First-principles data

At the PET-OMAD-S (machine-learned potential) level, aluminum replacing germanium (Al_Ge) in monoclinic ordered Hf₀.₅Ti₀.₅Ge₀.₂₅Si₁.₇₅ (space group C2) (substitution level 1/4) shows a substitutional energy of 0.27 eV.
At the r2SCAN+D3(BJ) level, bismuth replacing antimony (Bi_Sb) (site 2 of 2) in hexagonal CaSb (space group P6̄2m) (substitution level 1/18) shows a substitutional energy of 0.34 eV.
According to r2SCAN meta-GGA, Mn substituting for Sc (site 2 of 5) in Sc12FeAl3 (space group P4/mmm) (1 in 24) (remark: doubtful) has a substitutional energy of 0.35 eV.
According to DFT-LDA, Ga substituting for Ti in ZrTiTe4 (space group P2/m) (1 in 4) (remark: doubtful: it includes the strain energy of another functional's geometry) has a substitutional energy of 2.35 eV.
At the r2SCAN+D3(BJ)-ATM level, fluorine replacing chlorine (F_Cl) in monoclinic Rb₄AuI₂Cl (space group P2/m) (substitution level 1/4) shows a substitutional energy of -0.68 eV.
According to GGA-PBEsol, silver replacing indium (Ag_In) in trigonal Sr₂AuIn₆ (space group P3̄m1) (substitution level 1/36) (remark: doubtful: the k-mesh, or the interpolation on it, may be too coarse) has a substitutional energy of 0.32 eV.
According to r2SCAN-L, germanium replacing phosphorus (Ge_P) (site 1 of 2) in rhombohedral B₇P₂As₃Sb₂ (space group R3m) (substitution level 1/6) (remark: doubtful: it includes the strain energy of another functional's geometry) has a substitutional energy of 1.27 eV.
According to r2SCAN+SOC, Br substituting for Se (next to 3 Ta) in ZrTaSe4 (space group P-3m1) (1 in 16) (remark: doubtful: it includes the strain energy of another functional's geometry) has a substitutional energy of -0.64 eV.
At the PET-OMat-S (machine-learned potential) level, Zr substituting for Ti in Ba3ScTi2O9 (space group P-3m1) (1 in 4) shows a substitutional energy of -0.92 eV.
At the GGA-PBEsol level, manganese replacing mercury (Mn_Hg) in β-mercury sulfide (substitution level 1/16) shows a substitutional energy of -0.52 eV.
At the GGA-PBEsol level, lead replacing indium (Pb_In) in orthorhombic Au₄Zn₃In (space group Pmma) (substitution level 1/4) (remark: doubtful) shows a substitutional energy of 0.88 eV.
At the optB88-vdW level, Te substituting for Se (site 4 of 7) in Ta2Mo2SSe7 (space group Pm) (1 in 14) (remark: doubtful: it includes the strain energy of another functional's geometry) shows a substitutional energy of 0.88 eV.